1. S [C2/m, monoclinic], at 8 GPa: r2SCAN+D3(BJ) longest S–neighbour distance in the first coordination sphere 1.862 Å, ΔV/V0 -22.06 %